First-principles data

According to r2SCAN+rVV10, BePRb (C2/m) has a mean atomic volume of 24.2 Å3/atom.